DFT results

Within r²SCAN shifted to the HSE06 gap, CaCr₂S₄ (space group No. 74) is found to have a computed onset above band gap of 0.35 eV, an onset of direct absorption at 10 per μm of 2.44 eV, a direct absorption at 589 nm of 0.048 per μm and an efficiency of an ideal solar cell 0.5 μm thick by direct absorption of 15.4 %.
CdZnS2 (space group Pmn21) was studied in r²SCAN shifted to the HSE06 gap, where its computed onset above band gap equals 0.12 eV, its onset of direct absorption at 10 per μm equals 3.98 eV, its direct absorption at 589 nm equals 0.00 per μm and its efficiency of an ideal solar cell 0.5 μm thick by direct absorption equals 9.0 %.
Br₆Li₂Pu (space group No. 162) was studied in r²SCAN+rVV10 shifted to the HSE06 gap, where its computed onset above band gap equals 0.08 eV, its onset of direct absorption at 10 per μm equals 3.23 eV, its direct absorption at 589 nm equals 0.00 per μm and its efficiency of an ideal solar cell 0.5 μm thick by direct absorption equals 15.4 %.
Within r²SCAN+U shifted to the HSE06 gap, CrFeMgO₄ (space group No. 74) is found to have a computed onset above band gap of 0.32 eV, an onset of direct absorption at 10 per μm of 3.71 eV, a direct absorption at 589 nm of 0.00 per μm and an efficiency of an ideal solar cell 0.5 μm thick by direct absorption of 4.9 %.
Within r²SCAN shifted to the HSE06 gap, CdGeIrO₆ (space group No. 163) is found to have a computed onset above band gap of 0.10 eV, an onset of direct absorption at 10 per μm of 2.02 eV, a direct absorption at 589 nm of 19 per μm and an efficiency of an ideal solar cell 0.5 μm thick by direct absorption of 26.3 %.
Within r²SCAN+rVV10 shifted to the HSE06 gap, Ag₂Ba₂PSb (space group No. 187) is found to have a computed onset above band gap of 0.59 eV, an onset of direct absorption at 10 per μm of 1.86 eV, a direct absorption at 589 nm of 21 per μm and an efficiency of an ideal solar cell 0.5 μm thick by direct absorption of 11.9 %.
Bi₂BrO₄Tb (space group No. 123) was studied in r²SCAN shifted to the HSE06 gap (remark: 4f levels left out), where its computed onset above band gap equals 0.79 eV, its onset of direct absorption at 10 per μm equals 4.29 eV, its direct absorption at 589 nm equals 0.00 per μm and its efficiency of an ideal solar cell 0.5 μm thick by direct absorption equals 3.3 %.
BaTiS3 (space group P21/m) was studied in r²SCAN+rVV10 shifted to the HSE06 gap, where its computed onset above band gap equals 0.15 eV, its onset of direct absorption at 10 per μm equals 2.21 eV, its direct absorption at 589 nm equals 2.3 per μm and its efficiency of an ideal solar cell 0.5 μm thick by direct absorption equals 21.5 %.